At the hybrid DFT (HSE06) level, a platinum substitutional on gallium in β-gallium sesquioxide (on the Ga site with 6 O neighbours at a mean 2.00 Å, net spin 1 μB at charge 0 and 0 μB at charge -1) (remark: a lower electronic state was found; the host also self-traps holes; such values missed their lab check) shows an emission linewidth at 0 K for hole capture by the -1 charge state of 0.56 eV. According to r²SCAN+rVV10, hexafluorobutadiene adsorbed on hydroxylated anatase TiO2(001), with 4.7 terminal OH per nm² (coverage 0.78 per nm², intact) (remark: not checked against measurements; the real surface's reconstruction is left out) has an adsorbate binding energy E_b (more negative = stronger binding) of -0.58 eV. At the harmonic transition-state theory on optB88-vdW//rev-vdW-DF2 level, SiH3OC(CF3)(CHC(CF3)(O))(a) → SiH2OC(CF3)(CHC(CF3)(O))(a) + H(a) on copper(111) (remark: the same calculation in rev-vdW-DF2 missed its lab check on barriers; it probably has a faster way to split) shows a 200 °C forward rate constant, log10(k/s⁻¹) of 9.6, a 300 °C forward rate constant, log10(k/s⁻¹) of 10.0, a 400 °C forward rate constant, log10(k/s⁻¹) of 10.4, a log10 k_b (s⁻¹ per site, unit coverages) at 300 °C of 7.5 and a log10 of the fraction of gas-phase collisions with the surface that lead to reaction at 300 °C of -0.6. At the r²SCAN+rVV10 level, one He atom in amorphous SiO2 (low density) (at one cell's bottleneck, in a ring of 9 Si and 9 O atoms, centred 2.69 Å from the nearest atom of the undisturbed glass, closest contact He to O 2.71 Å, at the transition state) (remark: the glass is a bond-switching model) shows a highest harmonic vibrational wavenumber of the guest in the rigid glass of 210 cm^-1 and a harmonic vibrational frequency of the guest's 2nd highest mode with the glass atoms frozen of 70 cm^-1. According to ωB97M-V//ωB97X-D3(BJ), the gas-phase dissociation C2H5Br → CH2BrCH2 + H (parent molecule: bromoethane) (remark: not checked against measurements) has a BDE(0 K) of 4.21 eV. According to a mean-field microkinetic model on rev-vdW-DF2 (worse than guessing on published processes), plasma-free ALD of Ru on Ru(0001) with Ru(CH2=CHCH=CH2)(C6H5C2H5) dosed first and HCHO second (doses: 10 Pa for 2 s then 100 Pa for 10 s, with 5 s purges, PhEt: ethylbenzene) (remark: this model missed its lab check; the precursor already loosens a ligand as it lands; the model has no sink for the precursor's carbon, so any that stays limits growth; no growth of Ru, with solid C favoured; that may be false, as this functional puts deposition too far uphill) has a net GPC (Ru, 200 °C) of 0.00 atoms/nm² and a net GPC (Ru, 400 °C) of 0.00 atoms/nm². According to r²SCAN with HSE06 band edges, an aluminum substitutional on calcium in cubic calcium difluoride (remark: such peaks were too low in GaN; this method missed its lab check on levels) has a luminescence band maximum for radiative capture of a hole by the defect with charge -1 of 4.82 eV. At the r²SCAN+rVV10 level, the etch step NF3(g) → 3 F (each on 1 Al) + N (on 1 Al and 1 N) (NF3 breaking its N-F bond) on uncovered AlN (10-10) crystal face (0.93 nm² cell) (remark: not checked against measurements) shows an adsorption energy E_ads before reaction (negative = exothermic) of -0.55 eV and a relative energy of the product (separated reactants = 0) of -10.58 eV. At the DFT (r2SCAN) level, an In atom (bonded to 5 O; 2.61 Å from the defect) at an O vacancy holding one H (charge -1; as H on metal; the missing O was bonded to 2 In and 2 Zn; nearest metals In at 1.6 Å, In at 1.9 Å, In at 2.5 Å, Zn at 2.5 Å and Zn at 2.8 Å) in a-In–Ga–Zn–O with cation ratio In:Ga:Zn = 5:1:6 (remark: such values missed their lab check, which had only other elements; a learned potential made the glass; it may ionize in a larger cell; metals trap two of the electrons, and in HSE06 such forms are almost never as stable as charge +1; includes a lasting rearrangement of the glass) shows a C_Q(¹¹⁵In) of -162 MHz and an EFG asymmetry parameter η of 0.63. At the ωB97X-D3(BJ) level, gaseous CoCp(PH3)⁺ (quartet, cation of: (cyclopentadienyl)(phosphine)cobalt) shows a Hirshfeld charge on Co of 0.37 e, a Hirshfeld charge on the Cp ligand of 0.21 e, a q_Hirshfeld(PH3) of 0.42 e, a Hirshfeld atomic spin population of cobalt of 2.55, a Hirshfeld α − β electron population of the cyclopentadienyl ligand of 0.39 and a Hirshfeld spin on the phosphine ligand of 0.05. At the B2GP-PLYP-D3(BJ)//ωB97X-D3(BJ) level, the gas-phase dissociative ionization e⁻ + W(CO)5(N2) → W(CO)5⁺ + N2 + 2 e⁻ (remark: not checked against measurements) shows a thermochemical threshold E_th(0 K) of 9.52 eV. At the DFT (r2SCAN) level, an O atom (bonded to 1 In, 2 Ga and 1 Zn; 3.84 Å from the defect) at an O vacancy holding two H (charge +2; as one H on metal and a hydroxyl; the missing O was bonded to 3 Zn; nearest metals Zn at 1.8 Å, Zn at 2.2 Å, Zn at 2.5 Å, Zn at 3.2 Å and In at 3.7 Å) in amorphous InGaZnO4 (cooled at 270 K/ps) (remark: such values missed their lab check; a learned potential made the glass) shows an electric quadrupole coupling constant C_Q of the O-17 nucleus of 3.50 MHz and an EFG asymmetry parameter η of 0.37.